At the level of a mean-field microkinetic model on optB88-vdW//rev-vdW-DF2 (worse than guessing on published processes), thermal (plasma-free) ALD of Ni on Ni(111), NiCl₂ + CH₃OH chemistry (doses: 10 Pa for 2 s then 100 Pa for 10 s, with 5 s purges) (remark: this model missed its lab check; growth may be false or begin too cold, as the functionals may put it too far downhill; no growth of Ni) shows a net Ni growth per cycle at 100 °C of 0.00 atoms/nm² and a net Ni growth per cycle at 300 °C of 0.029 atoms/nm². At the r2SCAN+rVV10 level, a top Zn atom (originally bonded to 5 F) carrying 2 tfac (the surface has 2 F fewer; tfac = trifluoroacetylacetonate) on ZnF₂ (110) (simulation cell with a 1.65 nm² cross-section parallel to the surface) (remark: a state may be metastable) shows a Bader partial charge on the zinc atom of 1.51 e, an overall QTAIM (Bader) charge of the ligands of -1.39 e, a displacement of the Zn atom away from the surface of 0.26 Å, a d_min(Zn–surface) of 2.00 Å and a CN of Zn to the surface (remaining bonds, excluding ligands) of 4. At the r²SCAN level, O-vacancy defect near the interface of an amorphous Al₂O₃ film on amorphous SiO₂ (at a depth of 5.2 Å in amorphous Al₂O₃ from interface 1) (remark: one site in one model; shallow levels aren't counted; a nearby site is lower; a lower state of another sort isn't counted; includes a wider rearrangement of the stack; a lower structure may be missing) shows a most stable defect charge state with the Fermi energy at the amorphous Al₂O₃ valence-band edge of 2 e and an equilibrium charge state at EF = EC in a-Al₂O₃ of -2 e. According to r²SCAN, an H atom (of a hydroxyl; nearest O at 1.001 and 2.83 Å; its O has Ga at 1.86 Å (which has 4 O), In at 2.11 Å (6 O)) at interstitial H (charge -1; as a hydroxyl; nearest metals Ga at 2.2 Å, Ga at 2.3 Å, In at 2.7 Å, Ga at 3.3 Å and Ga at 3.6 Å) in amorphous In-Ga mixed oxide with a molar In-to-Ga ratio of 1:5 (remark: such values missed their lab check, which had only other elements; a learned potential made the glass; the structure isn't a minimum in HSE06; it may ionize in a larger cell; metals trap two of the electrons, and in HSE06 such forms are almost never as stable as charge +1) has a NQCC C_Q for ²H of 0.211 MHz and an EFG asymmetry parameter η of 0.08. At the r2SCAN with semicore states level, an O atom (bonded to 2 In, 1 Ga and 1 Zn at 1.88 to 2.26 Å) in amorphous In-Ga-Zn oxide (In:Ga:Zn = 5:1:3) (defect-free, quenched sample 5) (remark: such values missed their lab check; a learned potential made the glass) shows a NQCC C_Q for ¹⁷O of 3.41 MHz. At the ωB97X-D3(BJ) level, gaseous Ti(NEt2)4⁺ (doublet, cation of: tetrakis(diethylamido)titanium) shows a Hirshfeld charge on Ti of 0.49 e, a least positive Hirshfeld charge on one diethylamido ligand of 0.02 e, a most positive Hirshfeld charge on one diethylamido ligand of 0.39 e, a Hirshfeld atomic spin population of titanium of -0.01, a lowest Hirshfeld spin population on one diethylamido ligand of 0.00 and a highest Hirshfeld spin population on one diethylamido ligand of 0.93. At the optB88-vdW//rev-vdW-DF2 level, atomic I adsorbed on Rh(111) precovered with 1.3 hfac per nm² (1.57 nm² cell, hfac: hexafluoroacetylacetonate) (remark: the same calculation in rev-vdW-DF2 missed its lab check on clean surfaces) shows an adsorption energy (negative values indicate binding) of -3.42 eV. At the r²SCAN level, Ta substituting for Si at the Σ5 (310)[001] symmetric tilt grain boundary in fluorite NiSi₂ (ground-state solute position, one solute per 0.92 nm² of boundary) shows a distance from the Ta solute to the nearest Si atom of 2.48 Å, a distance from the Ta solute to the nearest Ni atom of 2.68 Å, a Bader charge of the Ta solute of 1.10 e and a volume of the Voronoi polyhedron around the Ta solute of 13.5 Å^3. According to r²SCAN, substitutional P on Rh sites at the RhAl(110)/O-terminated α-quartz SiO₂(0001) coincidence interface (areal solute density 1/1.25 nm⁻², commensurate 10:6 surface cells, θ = 0°, ε(SiO₂) = 0.9%, -1.1%) (remark: this method missed its lab check; an idealized interface, with no sites tried inside the SiO2; the partner has distorted; a lower, rearranged form isn't counted; the conductor would break within itself first; the fracture surfaces are metastable; the bare oxygen-rich face may have a lower form) has a Rice-Wang ΔW_sep per solute, solute retained on the cleaved RhAl surface (< 0 embrittling) of 1.84 eV and a change in work of separation per unit area, solute on the RhAl fracture surface of 0.23 J/m^2. At the PBEsol on HSE06 geometries level, F_{O}-Zr_{Si} in α-quartz SiO₂ in No. 154 (charge 0, spin 1/2, about C1 symmetry, nucleus: Si with 4 O at 1.61 to 1.62 Å, 4.83 Å from the atom with the most spin) (remark: this charge is never the stable one; the isotropic part lacks core polarization) shows a ²⁹Si isotropic hf coupling (Axx + Ayy + Azz)/3 of -47.1 MHz and an anisotropic ²⁹Si hyperfine constant b (A∥ = a + 2b) of -2.00 MHz. At the HSE06-D3//r2SCAN+rVV10 level, SiHMe3 adsorbed on a free monolayer of WS2 (associative (non-dissociative) adsorption at 0.72 nm⁻²) (remark: not checked against measurements) shows an E_ads (negative for stable adsorption) of -0.54 eV. At the r²SCAN level, Al_{Zr}-Y_{Zr} in baddeleyite (ZrO₂) (charge state -2) (remark: such values missed their lab check) shows an O 1s BE shift vs. defect-free bulk in the initial-state approximation (single atom 3.1 Å from the defect centre, higher-valued of 2 environments at this distance) of -0.57 eV, an initial-state O 1s core-level binding energy shift relative to the pristine crystal for an atom 3.4 Å from the defect center of -1.06 eV, an initial-state O 1s core-level binding energy shift relative to the pristine crystal for an atom 3.5 Å from the defect center of -0.58 eV, an initial-state O 1s BE shift vs. pristine bulk (one atom at 3.9 Å from the defect center, lower-valued of 2 distinct environments there) of -0.50 eV, an O 1s BE shift vs. defect-free bulk in the initial-state approximation (single atom 3.9 Å from the defect centre, higher-valued of 2 environments at this distance) of -0.40 eV and an initial-state O 1s core-level binding energy shift relative to the pristine crystal for an atom 4.2 Å from the defect center of -0.55 eV. At the r²SCAN level, KTaO₃ in No. 221 (cubic perovskite, uniaxial tensile stress along [111], all other stress components zero) (remark: run without spin, though a magnetic state lies lower at the highest stress; past the first instability in r2SCAN) shows a [11̄0] lateral strain at a longitudinal tensile strain of 15% of -3.6 %, a [11̄0] lateral strain at a longitudinal tensile strain of 17.5% of -4.0 %, a [11̄0] lateral strain at a longitudinal tensile strain of 20% of -4.5 %, a [11̄0] lateral strain at a longitudinal tensile strain of 22.5% of -4.8 %, a [11̄0] lateral strain at a longitudinal tensile strain of 25% of -5.2 % and a [11̄0] lateral strain at a longitudinal tensile strain of 27.5% of -5.4 %. At the RPBE on rescaled r2SCAN geometries level, an isolated 3.12 nm thick (111) slab of AuAl₂ in No. 225 (27 atomic planes, both surfaces ending in Al 0.87 Å above the adjacent Au plane as cut) shows a DOS at EF of 0.575 states/(eV atom). At the rev-vdW-DF2 level, CH₃CH(CH₂)O(ads) → CH₃CHCH₂(ads) + O(ads) on Ti₅Si₃(0001) with mixed Si/Ti termination (remark: this method missed its lab check; the program warned about an electronic state; no saddle, as the path falls straight to the products) shows a barrier along the proposed path, relative to the adsorbed reactant of 0.02 eV. According to r2SCAN on r2SCAN+rVV10 geometries, the reaction Si-O + H2S → Si-SH + H-O of one molecule with one Si-O bond in borophosphosilicate glass with three B and two P to 14 Si (modelled as Si28B6P4O75) (at one 1.61 Å bond picked as typical, with the attacked Si bonded to 4 O, and the leaving O to 2 Si at an angle of 150° to the bond) (remark: the same calculation in r2SCAN+rVV10 missed its lab check on reaction energies; the glass is a bond-switching model) has an energy of reaction from the separated gas molecule and glass, negative when energetically favored of 1.70 eV. At the r²SCAN level, Mg_{Ga}-Hᵢ in cubic GaP (charge state 0, Cs symmetry) (remark: the cell may be too small) shows a H-P bond distance at the defect in the 64-site cell with one k-point of 1.414 Å, a Mg-H bond distance at the defect in the 64-site cell with one k-point of 1.908 Å and a total spin magnetic moment of 0 μB. At the HSE level, O on As's site next to Te on As's site in zinc-blende GaAs in F-43m (charge +1, spin 1/2, about C1 symmetry, nucleus: As with 4 Ga at 2.44 to 2.46 Å, 2.46 Å from the atom with the most spin) (remark: this charge is never the stable one) shows a CQ(⁷⁵As) of 16.9 MHz, an EFG asymmetry parameter η of 0.73, a spin density integrated over the atom's Voronoi cell of 0.052 electrons, a PAW-sphere s spin population of the atom of 0.004 electrons, a p-projected spin magnetization within the atom's PAW sphere of 0.019 electrons and a d-projected spin magnetization within the atom's PAW sphere of 0.002 electrons. According to GGA-PBEsol, a free-standing 1.74 nm diameter [110] nanowire of CoAl in Pm-3m (84 atoms per repeat, as Al42Co42) has a DOS at EF of 0.570 states/(eV atom). According to HISS, the point defect P_{O} in wurtzite ZnO in No. 186 (net spin moment: 1 μB for charge +4, 0 μB for charge +3) (remark: it has rearranged away from the named sites; one charge is never the lowest (negative U); the same atoms are lower as another defect; an unsure charge correction) has a ΔQ (+4/+3) of 8.78 amu^½ Å and a largest shift in atomic position between the relaxed +4 and +3 charge states of 0.92 Å. At the HSE level, an As vacancy near the interface of Al₀.₂₅Ga₀.₇₅As strained in-plane to the GaAs(001) lattice (5.0 Å deep in Al₀.₂₅Ga₀.₇₅As from interface 1, site coordinated by 1 Al and 3 Ga) (remark: one site in one model; the defect moves or rebonds away from this site) shows a net spin moment of the cell at charge -3 of 0.00 μB and a d_min(Ga–Ga) across the vacancy, q = -3 of 2.41 Å. According to rev-vdW-DF2, an ordered monolayer of the alcohol C18H38O (R-OH → RO* + H*, R = octadecyl, H* on a surface anion) on clean rutile TiO₂(110) (molecular coverage 3.49 nm⁻², 2 per periodic cell) (remark: this kind of calculation missed its lab check; sensitive to the slab's thickness; such changes were mostly too negative; protons moved, so the layer isn't quite the equation's product) has a work function shift ΔΦ on coating (vacuum-level step, excluding band bending) of -1.69 eV. At the RPBE level, Zn substituting for Cu at the (211) twin boundary of θ-CuAl₂ (1.36 solute atoms/nm²) (remark: not checked against measurements; may include another fault beside the boundary) shows a lowest segregation energy relative to the same kind of site in bulk CuAl₂ (negative if bound) of -0.17 eV. According to r²SCAN, an O atom (bonded to 2 Ga and 1 Zn; 3.84 Å from the defect) at interstitial H (charge -1; as a hydroxyl; nearest metals Ga at 2.3 Å, Zn at 2.4 Å, Zn at 2.6 Å, Zn at 2.7 Å and Zn at 3.0 Å) in amorphous Ga-Zn mixed oxide with a molar Ga-to-Zn ratio of 1:2 (remark: such values missed their lab check; a learned potential made the glass; metals trap two of the electrons, and in HSE06 such forms are almost never as stable as charge +1; includes a lasting rearrangement of the glass) has a NQCC C_Q for ¹⁷O of 4.73 MHz and an EFG asymmetry parameter η of 0.69.